Calculated properties

Task: estimate the r2SCAN result for an O atom (bonded to 4 Zn; 3.54 Å from the defect) at interstitial H (charge -1; as a hydroxyl; nearest metals Zn at 2.5 Å, Zn at 2.5 Å, Zn at 2.6 Å, Zn at 2.6 Å and Zn at 2.9 Å) in amorphous gallium zinc oxide with an atomic Ga:Zn ratio of 1:5 (remark: such values missed their lab check; a learned potential made the glass; it may ionize in a larger cell; metals trap two of the electrons, and in HSE06 such forms are almost never as stable as charge +1; includes a lasting rearrangement of the glass).
Answer: quadrupole coupling C_Q of ¹⁷O 3.06 MHz and field-gradient asymmetry η 0.45

Q: What does r2SCAN with semicore states give for an O atom (bonded to 3 In and 1 Zn at 1.96 to 2.21 Å) in amorphous In-Zn oxide (In:Zn = 2:1) (defect-free, quenched sample 4) (remark: such values missed their lab check; a learned potential made the glass)?
A: The quadrupole coupling C_Q of ¹⁷O is 1.73 MHz.

Task: estimate the r2SCAN with semicore states result for an O atom (bonded to 3 In and 1 Ga at 2.05 to 2.25 Å) in amorphous indium gallium oxide with an atomic In:Ga ratio of 2:1 (defect-free, quenched sample 8) (remark: such values missed their lab check; a learned potential made the glass).
Answer: quadrupole coupling C_Q of ¹⁷O -3.20 MHz

Task: estimate the HSE06 on r2SCAN geometries result for an O atom (bonded to 2 In and 1 Ga; to 1 In, 1 Ga and 1 Zn without the defect; 3.27 Å from the defect) at interstitial H (charge -1; as a hydroxyl; nearest metals Ga at 2.3 Å, In at 2.6 Å, In at 2.8 Å, In at 2.8 Å and Ga at 3.0 Å) in In-Ga-Zn oxide (amorphous, 3:1:2 metal atomic ratio) (remark: such values missed their lab check; a learned potential made the glass; it may ionize in a larger cell; metals trap two of the electrons, and in HSE06 such forms are almost never as stable as charge +1).
Answer: quadrupole coupling C_Q of ¹⁷O 5.58 MHz

Task: estimate the r2SCAN result for an O atom (bonded to 2 Ga and 1 Zn; 2.87 Å from the defect) at an O vacancy (charge 0; the missing O was bonded to 2 Ga and 1 Zn; nearest metals Ga at 1.7 Å, Ga at 1.7 Å, Zn at 2.8 Å, Ga at 3.2 Å and Ga at 3.3 Å) in In-Ga-Zn oxide (amorphous, 1:3:2 metal atomic ratio) (remark: such values missed their lab check; a learned potential made the glass).
Answer: quadrupole coupling C_Q of ¹⁷O 5.20 MHz and field-gradient asymmetry η 0.38

Q: What does r2SCAN give for an O atom (bonded to 1 Ga and 3 Zn; 2.95 Å from the defect) at an O vacancy holding one H (charge +1; as H on metal; the missing O was bonded to 2 Ga and 1 Zn; nearest metals Zn at 1.9 Å, Ga at 2.0 Å, Ga at 3.1 Å, Zn at 3.3 Å and Zn at 3.5 Å) in amorphous gallium zinc oxide with an atomic Ga:Zn ratio of 1:1 (remark: such values missed their lab check; a learned potential made the glass)?
A: The quadrupole coupling C_Q of ¹⁷O is -2.37 MHz and the field-gradient asymmetry η is 0.73.

Q: What does HSE06 on r2SCAN geometries give for an O atom (bonded to 2 In and 2 Zn; 3.54 Å from the defect) at an O vacancy holding one H (charge +1; as H on metal; the missing O was bonded to 1 In, 2 Ga and 1 Zn; nearest metals Ga at 1.9 Å, In at 2.4 Å, Zn at 2.5 Å, Ga at 2.6 Å and Ga at 3.5 Å) in amorphous In-Ga-Zn oxide (In:Ga:Zn = 3:2:1) (remark: such values missed their lab check; a learned potential made the glass)?
A: The quadrupole coupling C_Q of ¹⁷O is 3.36 MHz.

Task: estimate the LAK on r2SCAN geometries result for an O atom (neighbours Ga at 1.85 Å (which has 3 O), Zn at 2.01 Å (4 O), In at 2.33 Å (5 O), In at 2.46 Å (6 O); 2.61 Å from the defect) at an O vacancy holding one H (charge -1; as H on metal; the missing O was bonded to 1 Ga and 3 Zn; nearest metals Ga at 1.8 Å, Zn at 1.9 Å, Zn at 2.5 Å, Zn at 2.9 Å and Zn at 3.3 Å) in In-Ga-Zn oxide (amorphous, 2:1:3 metal atomic ratio) (remark: such values missed their lab check; a learned potential made the glass; it may ionize in a larger cell; metals trap two of the electrons, and in HSE06 such forms are almost never as stable as charge +1).
Answer: quadrupole coupling C_Q of ¹⁷O 3.53 MHz and field-gradient asymmetry η 0.07

Task: estimate the r2SCAN with semicore states result for an O atom (bonded to 3 Ga at 1.88 to 1.96 Å) in amorphous indium gallium oxide with an atomic In:Ga ratio of 1:5 (defect-free, quenched sample 4) (remark: such values missed their lab check; a learned potential made the glass).
Answer: quadrupole coupling C_Q of ¹⁷O 6.79 MHz

Q: What does r2SCAN give for an O atom (neighbours In at 2.07 Å (which has 5 O), In at 2.19 Å (5 O), In at 2.24 Å (5 O), In at 2.46 Å (6 O); 2.88 Å from the defect) at an O vacancy holding one H (charge +1; as H on metal; the missing O was bonded to 4 In; nearest metals In at 2.2 Å, In at 2.3 Å, In at 2.3 Å, In at 2.6 Å and In at 3.9 Å) in non-crystalline In₂O₃ (remark: such values missed their lab check; a learned potential made the glass)?
A: The quadrupole coupling C_Q of ¹⁷O is 2.13 MHz and the field-gradient asymmetry η is 0.14.

Q: What does r2SCAN with semicore states give for an O atom (bonded to 3 Ga at 1.83 to 2.00 Å) (the higher in coupling of 2 such) in non-crystalline Ga₂O₃ (defect-free, quenched sample 7) (remark: such values missed their lab check; a learned potential made the glass)?
A: The quadrupole coupling C_Q of ¹⁷O is 5.03 MHz.

Task: estimate the HSE06 on r2SCAN geometries result for an O atom (bonded to 2 In and 1 Ga; 3.67 Å from the defect) at interstitial H (charge -1; as a hydroxyl; nearest metals Zn at 2.5 Å, Zn at 2.5 Å, Zn at 2.7 Å, Ga at 2.8 Å and In at 3.1 Å) in amorphous In-Ga-Zn oxide (In:Ga:Zn = 1:1:2) (remark: such values missed their lab check; a learned potential made the glass; it may ionize in a larger cell; metals trap two of the electrons, and in HSE06 such forms are almost never as stable as charge +1; includes a lasting rearrangement of the glass).
Answer: quadrupole coupling C_Q of ¹⁷O 3.96 MHz

Task: estimate the LAK on r2SCAN geometries result for an O atom (bonded to 3 In and 1 Ga; 2.92 Å from the defect) at two interstitial H from a split H2 (charge 0; as one H on metal and a hydroxyl; the metals nearest to either H are In at 1.7 Å, Zn at 2.5 Å, Ga at 2.6 Å, In at 2.6 Å and Ga at 3.0 Å) in In-Ga-Zn oxide (amorphous, 2:1:1 metal atomic ratio) (remark: such values missed their lab check; a learned potential made the glass; the structure isn't a minimum in HSE06).
Answer: quadrupole coupling C_Q of ¹⁷O 1.20 MHz

Q: What does HSE06 on r2SCAN geometries give for an O atom (bonded to 2 In and 1 Ga; to 1 In and 2 Ga without the defect; 3.20 Å from the defect) at an O vacancy holding one H (charge -1; as H on metal; the missing O was bonded to 3 Ga; nearest metals Ga at 1.6 Å, Ga at 2.1 Å, Ga at 2.9 Å, In at 3.1 Å and In at 3.4 Å) in amorphous indium gallium oxide with an atomic In:Ga ratio of 1:2 (remark: such values missed their lab check; a learned potential made the glass; metals trap two of the electrons, and in HSE06 such forms are almost never as stable as charge +1; includes a lasting rearrangement of the glass; the sign means little, as η is near 1)?
A: The quadrupole coupling C_Q of ¹⁷O is -5.11 MHz.

Task: estimate the LAK on r2SCAN geometries result for an O atom (bonded to 2 Ga and 1 Zn; 2.72 Å from the defect) at interstitial H (charge -1; as a hydroxyl; nearest metals Zn at 2.4 Å, Ga at 2.4 Å, Ga at 2.6 Å, Ga at 2.8 Å and Zn at 3.1 Å) in In-Ga-Zn oxide (amorphous, 1:3:6 metal atomic ratio) (remark: such values missed their lab check; a learned potential made the glass; metals trap two of the electrons, and in HSE06 such forms are almost never as stable as charge +1).
Answer: quadrupole coupling C_Q of ¹⁷O 4.64 MHz

Task: estimate the HSE06 on r2SCAN geometries result for an O atom (of a hydroxyl; neighbours Zn at 2.09 Å (which has 5 O), In at 2.15 Å (5 O), In at 2.16 Å (5 O); H at 0.995 Å; 0.99 Å from the defect) at interstitial H (charge -1; as a hydroxyl; nearest metals Zn at 2.2 Å, Zn at 2.5 Å, Zn at 2.6 Å, In at 2.8 Å and In at 2.9 Å) in amorphous In-Zn oxide (In:Zn = 1:2) (remark: such values missed their lab check; a learned potential made the glass; it may ionize in a larger cell; metals trap two of the electrons, and in HSE06 such forms are almost never as stable as charge +1).
Answer: quadrupole coupling C_Q of ¹⁷O -5.12 MHz and field-gradient asymmetry η 0.12

Task: estimate the r2SCAN with semicore states result for an O atom (bonded to 3 Ga at 1.85 to 1.93 Å) in amorphous gallium zinc oxide with an atomic Ga:Zn ratio of 5:1 (defect-free, quenched sample 7) (remark: such values missed their lab check; a learned potential made the glass).
Answer: quadrupole coupling C_Q of ¹⁷O 5.01 MHz

Q: What does r2SCAN with semicore states give for an O atom (bonded to 2 In and 2 Zn at 2.04 to 2.23 Å) in amorphous indium zinc oxide with an atomic In:Zn ratio of 1:3 (defect-free, quenched sample 7) (remark: such values missed their lab check; a learned potential made the glass)?
A: The quadrupole coupling C_Q of ¹⁷O is -3.40 MHz.

Q: What does LAK on r2SCAN geometries give for an O atom (bonded to 4 Zn; 2.82 Å from the defect) at an O vacancy holding one H (charge +1; as H on metal; the missing O was bonded to 1 Ga and 3 Zn; nearest metals Ga at 1.8 Å, Zn at 2.0 Å, Zn at 2.3 Å, Zn at 3.1 Å and Ga at 3.4 Å) in amorphous gallium zinc oxide with an atomic Ga:Zn ratio of 1:2 (remark: such values missed their lab check; a learned potential made the glass; includes a lasting rearrangement of the glass)?
A: The quadrupole coupling C_Q of ¹⁷O is 1.21 MHz.

Q: What does LAK on r2SCAN geometries give for an O atom (bonded to 2 In, 1 Ga and 1 Zn; to 1 In, 1 Ga and 1 Zn without the defect; 3.08 Å from the defect) at an O vacancy holding one H (charge +1; as H on metal; the missing O was bonded to 1 In, 1 Ga and 2 Zn; nearest metals Zn at 1.9 Å, Zn at 2.0 Å, Ga at 2.1 Å, In at 2.4 Å and In at 3.3 Å) in In-Ga-Zn oxide (amorphous, 2:3:1 metal atomic ratio) (remark: such values missed their lab check; a learned potential made the glass; the sign means little, as η is near 1)?
A: The quadrupole coupling C_Q of ¹⁷O is 3.26 MHz.

Task: estimate the HSE06 on r2SCAN geometries result for an O atom (bonded to 1 In, 1 Ga and 2 Zn; 3.92 Å from the defect) at interstitial H (charge -1; as H on metal; nearest metals Ga at 1.6 Å, Ga at 1.8 Å, Ga at 2.8 Å, In at 3.0 Å and Ga at 3.2 Å) in In-Ga-Zn oxide (amorphous, 1:2:1 metal atomic ratio) (remark: such values missed their lab check; a learned potential made the glass; usually not the lowest form at this charge).
Answer: quadrupole coupling C_Q of ¹⁷O -2.56 MHz

Q: What does r2SCAN give for an O atom (bonded to 1 In and 3 Zn; 2.78 Å from the defect) at an O vacancy (charge +2; the missing O was bonded to 1 In and 3 Zn; nearest metals Zn at 1.8 Å, Zn at 2.0 Å, Zn at 2.2 Å, In at 2.4 Å and Ga at 3.5 Å) in amorphous In-Ga-Zn oxide (In:Ga:Zn = 1:1:4) (remark: such values missed their lab check; a learned potential made the glass)?
A: The quadrupole coupling C_Q of ¹⁷O is 3.67 MHz and the field-gradient asymmetry η is 0.73.

Q: What does HSE06 on r2SCAN geometries give for an O atom (bonded to 2 Ga; 3.47 Å from the defect) at an O vacancy (charge 0; the missing O was bonded to 2 Ga and 1 Zn; nearest metals Ga at 1.7 Å, Zn at 1.7 Å, Ga at 2.4 Å, Ga at 3.2 Å and Ga at 3.5 Å) in amorphous Ga-Zn oxide (Ga:Zn = 2:1) (remark: such values missed their lab check; a learned potential made the glass)?
A: The quadrupole coupling C_Q of ¹⁷O is 4.70 MHz.

Task: estimate the r2SCAN with semicore states result for an O atom (bonded to 4 Zn at 1.92 to 1.98 Å) in In-Ga-Zn oxide (amorphous, 2:1:2 metal atomic ratio) (defect-free, quenched sample 6) (remark: such values missed their lab check; a learned potential made the glass).
Answer: quadrupole coupling C_Q of ¹⁷O -1.45 MHz

Task: estimate the LAK on r2SCAN geometries result for an O atom (bonded to 3 In and 1 Ga; to 3 In without the defect; 3.35 Å from the defect) at interstitial H (charge -1; as a hydroxyl; nearest metals In at 2.6 Å, In at 2.6 Å, In at 2.9 Å, In at 3.2 Å and In at 3.5 Å) in amorphous indium gallium oxide with an atomic In:Ga ratio of 3:1 (remark: such values missed their lab check; a learned potential made the glass; metals trap two of the electrons, and in HSE06 such forms are almost never as stable as charge +1).
Answer: quadrupole coupling C_Q of ¹⁷O 3.66 MHz

Task: estimate the r2SCAN result for an O atom (bonded to 1 In and 2 Ga; 2.40 Å from the defect) at an O vacancy (charge +2; the missing O was bonded to 1 In and 2 Ga; nearest metals Ga at 1.7 Å, Ga at 1.8 Å, In at 2.1 Å, Ga at 2.9 Å and Ga at 3.2 Å) in amorphous In-Ga oxide (In:Ga = 1:1) (remark: such values missed their lab check; a learned potential made the glass; includes a lasting rearrangement of the glass).
Answer: quadrupole coupling C_Q of ¹⁷O 5.12 MHz and field-gradient asymmetry η 0.40

Q: What does HSE06 on r2SCAN geometries give for an O atom (bonded to 1 In, 1 Ga and 1 Zn; 2.89 Å from the defect) at an O vacancy (charge 0; the missing O was bonded to 2 In and 1 Ga; nearest metals In at 1.5 Å, Ga at 1.7 Å, Zn at 2.5 Å, In at 2.7 Å and Ga at 3.0 Å) in low-density a-InGaZnO₄ model with ρ = 4.75 g·cm⁻³ (remark: such values missed their lab check; a learned potential made the glass; includes a lasting rearrangement of the glass)?
A: The quadrupole coupling C_Q of ¹⁷O is -3.19 MHz.

Task: estimate the r2SCAN result for an O atom (bonded to 2 In and 1 Ga; 3.02 Å from the defect) at an O vacancy holding one H (charge +1; as H on metal; the missing O was bonded to 3 Ga; nearest metals Ga at 1.8 Å, Ga at 2.0 Å, Ga at 2.5 Å, Ga at 3.4 Å and In at 3.6 Å) in amorphous In-Ga-Zn oxide (In:Ga:Zn = 1:4:1) (remark: such values missed their lab check; a learned potential made the glass).
Answer: quadrupole coupling C_Q of ¹⁷O 5.86 MHz and field-gradient asymmetry η 0.60

Q: What does r2SCAN give for an O atom (bonded to 3 In and 1 Zn; 2.76 Å from the defect) at interstitial H (charge -1; as H on metal; nearest metals In at 1.7 Å, Zn at 2.2 Å, Ga at 3.0 Å, In at 3.1 Å and In at 3.5 Å) in amorphous In-Ga-Zn oxide (In:Ga:Zn = 10:1:1) (remark: such values missed their lab check; a learned potential made the glass; usually not the lowest form at this charge; includes a lasting rearrangement of the glass; the sign means little, as η is near 1)?
A: The quadrupole coupling C_Q of ¹⁷O is 1.82 MHz and the field-gradient asymmetry η is 0.92.

Task: estimate the LAK on r2SCAN geometries result for an O atom (bonded to 2 In and 1 Zn; 3.55 Å from the defect) at an O vacancy with one H 4.1 Å away (charge -1; as H on metal; the missing O was bonded to 2 In and 2 Zn; the metals nearest to the vacant site are Zn at 1.6 Å, In at 1.8 Å, In at 2.5 Å, In at 3.1 Å and Zn at 3.3 Å) in amorphous In-Zn oxide (In:Zn = 1:1) (remark: such values missed their lab check; a learned potential made the glass; metals trap two of the electrons, and in HSE06 such forms are almost never as stable as charge +1).
Answer: quadrupole coupling C_Q of ¹⁷O 4.19 MHz